Simulation summary

compound & symmetry & system & method & density of states within about 0.4 eV of the Fermi energy [states/eV per atom] \\
\hline
BaAg$_{2}$Sn$_{2}$ & #139 & Ca substitutional on Ba, 1 of 5 replaced & HSE & 0.324 \\
NbMoS$_{2}$Se$_{2}$ & #187 & neutral antisite Se on the Mo sublattice, 24-atom simulation cell & r²SCAN & 0.523 \\
La$_{2}$Pd$_{4}$ZnAl$_{3}$ & #21 & - & GGA-PBEsol & 0.693 \\
LaY$_{5}$Bi$_{6}$ & #12 & - & r²SCAN & 0.125 \\
ZrTiGeSi$_{3}$ & #20 & neutral Zr monovacancy, 36-atom simulation cell & r²SCAN & 0.404 \\
VNi$_{6}$In & #123 & neutral N in an interstitial position, 32-atom simulation cell & HSE & 0.380 \\
Zr5C2N3 & I4/mmm & neutral C vacancy, 50-atom cell & GGA-PBEsol & 0.262 \\
Sc3Ru4In & C2/m & - & GGA-PBEsol & 0.882 \\